Computed values

aqueous species BaBr(H$_2$O)$_7$⁺, distorted dodecahedral, singlet by ωB97M-V/SMD//B3LYP-D4 with no outer waters -> HOMO energy -9.312 eV, LUMO energy (may be a diffuse state) 0.239 eV, continuum solvation energy -347.8 kJ/mol, dipole moment (about the center of mass) 18.60 D
uncharged aqueous species [Pt(C$_5$H$_7$O$_2$)(OH)$_3$(H$_2$O)$_2$], octahedral, singlet, ligand bound by 1 C; ligand, in any protonation state: acetylacetonate by ωB97M-V/SMD//B3LYP-D4 with no outer waters -> HOMO energy -9.536 eV, LUMO energy (may be a diffuse state) -0.232 eV, continuum solvation energy -154.1 kJ/mol, dipole moment 4.47 D
aqueous [In(C5H7O2)2(H2O)2]⁺, octahedral, singlet, ligand bound by 4 carbonyl O; ligand, in any protonation state: acetylacetonate by ωB97M-V/SMD//B3LYP-D4 with no outer waters -> HOMO energy -9.130 eV, LUMO energy (may be a diffuse state) 0.268 eV, continuum solvation energy -271.6 kJ/mol, dipole moment (about the center of mass) 8.70 D
[Al(C$_9$H$_6$NO)(H$_2$O)$_4$]2+ in water, octahedral, singlet, ligand bound by 1 phenolic O and 1 ring N; ligand, in any protonation state: 8-hydroxyquinolinate by ωB97M-V/SMD//B3LYP-D4 with no outer waters -> HOMO energy -8.224 eV, LUMO energy (may be a diffuse state) -0.182 eV, continuum solvation energy -888.4 kJ/mol, dipole moment (about the center of mass) 22.14 D
aqueous [TaO(C6H5O3)(OH)3]⁻, distorted octahedral, singlet, ligand bound by 1 carbonyl O and 1 phenolic O; ligand, in any protonation state: maltolate by ωB97M-V/SMD//B3LYP-D4 with no outer waters -> HOMO energy -8.459 eV, LUMO energy (may be a diffuse state) 0.525 eV, continuum solvation energy -348.3 kJ/mol, dipole moment (about the center of mass) 18.68 D
[Ag(SO$_4$)$_2$]3- in aqueous media, linear, singlet, ligand bound by 2 sulfuryl O; ligand, in any protonation state: sulfate by ωB97M-V/SMD//B3LYP-D4 with no outer waters -> HOMO energy -9.050 eV, LUMO energy (may be a diffuse state) 0.764 eV, continuum solvation energy -1606.2 kJ/mol, dipole moment (about the center of mass) 9.45 D
aqueous [Ce(H3SiO4)2(H2O)6]⁺, square antiprismatic, doublet, ligand bound by 2 O, protonated at O ×6; ligand, in any protonation state: silicate by ωB97M-V/SMD//B3LYP-D4 with no outer waters -> HOMO energy -8.434 eV, LUMO energy (may be a diffuse state) 0.277 eV, continuum solvation energy -426.1 kJ/mol, dipole moment (about the center of mass) 14.60 D
aqueous [Al(C6H15NO3)(H2O)5]³⁺, octahedral, singlet, ligand bound by 1 alcohol O, protonated at alcohol O ×2 and amine N; ligand, in any protonation state: triethanolamine by ωB97M-V/SMD//B3LYP-D4 with no outer waters -> HOMO energy -10.177 eV, LUMO energy (may be a diffuse state) 0.354 eV, continuum solvation energy -1606.8 kJ/mol, dipole moment (about the center of mass) 7.39 D
[Co(C$_5$H$_7$O$_2$)(H$_2$O)$_4$]2+ in water, octahedral, singlet, ligand bound by 2 carbonyl O; ligand, in any protonation state: acetylacetonate by ωB97M-V/SMD//B3LYP-D4 with no outer waters -> HOMO energy -9.494 eV, LUMO energy (may be a diffuse state) -0.876 eV, continuum solvation energy -866.4 kJ/mol, dipole moment (about the center of mass) 11.33 D
[V(C$_2$H$_5$NO$_2$)(OH)(H$_2$O)$_4$]2+ in water, octahedral, triplet, ligand bound by 1 carboxyl O, protonated at amine N; ligand, in any protonation state: glycinate by ωB97M-V/SMD//B3LYP-D4 with no outer waters -> HOMO energy -9.703 eV, LUMO energy (may be a diffuse state) -0.118 eV, continuum solvation energy -891.1 kJ/mol, dipole moment (about the center of mass) 15.86 D
[Ru(C$_3$H$_4$N$_2$)$_2$(OH)(H$_2$O)$_3$]2+ in water, octahedral, doublet, ligand bound by 2 ring N, protonated at ring N ×2; ligand, in any protonation state: imidazole by ωB97M-V/SMD//B3LYP-D4 with no outer waters -> HOMO energy -9.079 eV, LUMO energy (may be a diffuse state) -0.711 eV, continuum solvation energy -776.2 kJ/mol, dipole moment (about the center of mass) 3.13 D
[Au(HSO$_4$)(H$_2$O)$_3$]2+ in water, square planar, singlet, ligand bound by 1 sulfuryl O, protonated at sulfuryl O; ligand, in any protonation state: sulfate by ωB97M-V/SMD//B3LYP-D4 with no outer waters -> HOMO energy -12.211 eV, LUMO energy (may be a diffuse state) -3.142 eV, continuum solvation energy -1112.1 kJ/mol, dipole moment (about the center of mass) 20.24 D
[Bi(C$_2$H$_8$N$_2$)(OH)(H$_2$O)$_4$]2+ in water, distorted pentagonal bipyramidal, singlet, ligand bound by 2 amine N; ligand, in any protonation state: ethylenediamine by ωB97M-V/SMD//B3LYP-D4 with no outer waters -> HOMO energy -10.250 eV, LUMO energy (may be a diffuse state) 0.530 eV, continuum solvation energy -852.9 kJ/mol, dipole moment (about the center of mass) 4.91 D
[Ce(H$_3$SiO$_4$)(OH)(H$_2$O)$_6$]2+ in water, square antiprismatic, singlet, ligand bound by 1 O, protonated at O ×3; ligand, in any protonation state: silicate by ωB97M-V/SMD//B3LYP-D4 with no outer waters -> HOMO energy -11.377 eV, LUMO energy (may be a diffuse state) -1.761 eV, continuum solvation energy -976.1 kJ/mol, dipole moment (about the center of mass) 19.62 D
TiF$_4$(OH)(H$_2$O)²⁻ (aq), octahedral, doublet by ωB97M-V/SMD//B3LYP-D4 with no outer waters -> HOMO energy -6.520 eV, LUMO energy (may be a diffuse state) 0.813 eV, continuum solvation energy -948.7 kJ/mol, dipole moment (about the center of mass) 8.50 D
uncharged aqueous species [Ge(H$_2$PO$_4$)(OH)(H$_2$O)], trigonal pyramidal, singlet, ligand bound by 1 phosphoryl O, protonated at phosphoryl O ×2; ligand, in any protonation state: phosphate by ωB97M-V/SMD//B3LYP-D4 with no outer waters -> HOMO energy -9.790 eV, LUMO energy (may be a diffuse state) 0.870 eV, continuum solvation energy -82.9 kJ/mol, dipole moment 6.63 D
uncharged aqueous species [Ta(C$_9$H$_6$NO)(OH)$_4$], distorted octahedral, singlet, ligand bound by 1 phenolic O and 1 ring N; ligand, in any protonation state: 8-hydroxyquinolinate by ωB97M-V/SMD//B3LYP-D4 with no outer waters -> HOMO energy -8.253 eV, LUMO energy (may be a diffuse state) -0.106 eV, continuum solvation energy -95.5 kJ/mol, dipole moment 9.91 D
[NiCl$_4$(H$_2$O)$_2$]- in aqueous media, octahedral, doublet by ωB97M-V/SMD//B3LYP-D4 with no outer waters -> HOMO energy -9.240 eV, LUMO energy (may be a diffuse state) -3.019 eV, continuum solvation energy -239.8 kJ/mol, dipole moment (about the center of mass) 2.85 D